First-principles data

Crystal & Space group & Case & Functional & Remark & Result \\
\hline
germanium & - & oxygen at an interstitial site neighboring oxygen at an interstitial site, at the measured lattice, charge 0, Cs symmetry, local vibrational mode: the 2nd highest of 4, shared by the defect's O and O & DFT (PBEsol) & - & harmonic mode frequency ω (64-site supercell, Brillouin zone sampled at one point) 710 cm⁻¹ \\
gaseous AlH3(PMe3) & - & name: trihydrido(trimethylphosphine)aluminium & ωB97M-V without VV10//ωB97X-D3(BJ) & not checked against measurements & static isotropic electronic polarizability α$_{iso}$ 14.9 Å3 \\
amorphous WO3 with 4.1 OH per nm² (a model of tungsten's native oxide) & - & HfCl4 adsorbed on a full inhibitor layer of acetic acid (bound by AcOH + OH* → C2H3O2* + H2O; 3.4 per nm²), less one molecule per cell,, 1.46 nm² cell, gas at 10 Pa & transition-state theory on optB88-vdW//r²SCAN+rVV10 & not checked against measurements; a structure isn't fully relaxed; one patch of a glass that a learned potential made; with estimated vibrations & log10 of the equilibrium fractional coverage by the intact molecule at 250 °C, ignoring reactions -0.3 \\
Cu$_2$O(100) with a bridging OH density of 5.6 nm⁻², as a model of the native oxide on Cu & - & tricarbonyl(trimethylenemethane)ruthenium adsorbed on a full inhibitor layer of aniline (bound by aniline + OH* → C6H6N* + H2O; 4.2 per nm²), less one molecule per cell,, 1.43 nm² cell & optB88-vdW//r²SCAN+rVV10 & not checked against measurements & molecular E$_{ads}$, negative for exothermic adsorption -0.84 eV \\
HfO$_2$ film on the Ga-terminated GaAs(001) substrate & - & O atom (bonded to 2 Hf at 1.90 to 1.98 Å with an angle of 146°; 2.2 Å into the amorphous HfO2 from the interface) in a stack & PBEsol ΔSCF on HSE06 geometries & atoms' shifts narrowly missed their lab check; one small model of the interface & O 1s binding energy shift relative to the average inside the amorphous HfO$_2$ -0.39 eV; ΔE$_B$(O 1s, initial state) relative to the amorphous HfO$_2$ interior mean -0.31 eV; core-hole screening contribution to the O 1s shift with respect to the average line in the interior of the amorphous HfO$_2$ -0.08 eV \\
cristobalite-like germanium(IV) selenide & No. 122 & carbon at an interstitial site & r²SCAN+rVV10 & the spin is unsure; a lower state may be missing & no. of unpaired electrons for defect charge +2 0.0; no. of unpaired electrons for defect charge +1 1; no. of unpaired electrons for defect charge 0 0.0; no. of unpaired electrons for defect charge -1 1; no. of unpaired electrons for defect charge -2 0.0; C site-projected magnetic moment inside the PAW augmentation sphere, defect charge +1 0.01 Bohr magnetons \\
gas-phase reaction e + IrO$_2$I → IrO$_2$ + I⁺ + 2e & - & - & ωB97M-V//ωB97X-D3(BJ) & not checked against measurements; includes a large, rough spin-orbit shift & thermochemical threshold E$_{th}$(0 K) 12.67 eV \\
amorphous indium gallium zinc oxide with an atomic ratio of In:Ga:Zn = 5:1:6 & - & O atom (bonded to 3 In and 1 Zn; 2.56 Å from the defect) at an O vacancy holding two H (charge 0; as two H on metals; the missing O was bonded to 1 In, 1 Ga and 1 Zn; nearest metals Zn at 1.9 Å, Ga at 1.9 Å, In at 2.3 Å, Zn at 3.4 Å and Zn at 3.5 Å) & LAK on r²SCAN geometries & such values missed their lab check; a learned potential made the glass & C_Q (e²qQ/h) of ¹⁷O -2.43 MHz \\